Simulation summary

Task: estimate the HSE06 hybrid DFT result for SrNpO₄ (No. 12).
Answer: calculated energy gap 2.66 eV

Q: What does r2SCAN+rVV10 give for CsPbDyI₆ (No. 149)?
A: The shortest Dy–I bond length is 3.03 angstrom, the shortest Pb–I bond length is 3.21 angstrom and the shortest Cs–I bond length is 3.75 angstrom.

Task: estimate the r2SCAN meta-GGA result for Zr₆Pd₇Ga₁₆ (No. 225).
Answer: volume-specific absorption cross-section σ_abs/V of a small sphere in H₂O (400–700 nm) 13 μm²/μm³ and volume-specific absorption cross-section σ_abs/V of a small sphere in H₂O (700–1350 nm) 3.7 μm²/μm³

Task: estimate the r2SCAN meta-GGA result for B2 ZrPd (Pm-3m).
Answer: CIE L* 83, CIELAB red-green coordinate a* 1, CIE 1976 b* coordinate 47 and CIELAB chroma 47

Task: estimate the r2SCAN meta-GGA result for ZrPdCuAl (No. 216).
Answer: occupation n_4d per Zr atom 3.2, occupied Zr 4d band centre relative to EF -2.56 eV, occupation n_4d per Pd atom 9.2, occupied Pd 4d band centre relative to EF -3.84 eV, occupation n_3d per Cu atom 9.7 and occupied Cu 3d band centre relative to EF -3.27 eV

Q: What does r2SCAN+rVV10 give for WS₈Cl₆ (No. 2)?
A: The shear modulus μ is 7.7 GPa, the Young's modulus E is 19.0 GPa, the lateral contraction ratio ν is 0.23, the density is 2.88 g/cm3, the bulk modulus is 11.6 GPa and the A^U is 0.31.

Q: What does r2SCAN meta-GGA give for CaAg₂Sn₃ (No. 71)?
A: The worst-axis ρ0λ is 29.1 ×10⁻¹⁶ Ω m².

Task: estimate the r2SCAN meta-GGA result for Mg₄TiAu₅ (No. 47).
Answer: average QTAIM charge of Mg 1.62 e, average QTAIM charge of Ti 1.44 e and average QTAIM charge of Au -1.58 e